Within finite-field PBEsol, those unreacted Si-H bonds that were held in place (2 per cell) around the step Si-H* + Ru(EtCp)(dmpd) → Si-Ru(EtCp)* + Hdmpd (dmpd = 2,4-dimethylpentadienyl) on H-saturated Si(100)-2×1 (two H per dimer, one on each Si) (in-plane cell area of 1.2 nm²) (remark: not checked against measurements; each bond is taken as a local mode) is found to have a ΣI_IR of their stretches (before the step, E ∥ surface normal) of 27 km/mol.

Within finite-field PBEsol, those unreacted N-H bonds that were held in place (21 per cell) around the step N-H* + Mo(NtBu)2(NMe2)2 → N-Mo(NtBu)2(NMe2)* + HNMe2 on β-Si3N4(0001) with 6.0 NH2 and 6.0 NH per nm² (1.5 nm² cell) (remark: not checked against measurements; each bond is taken as a local mode) is found to have a ΣI_IR of their stretches (before the step, E ∥ surface normal) of 231 km/mol.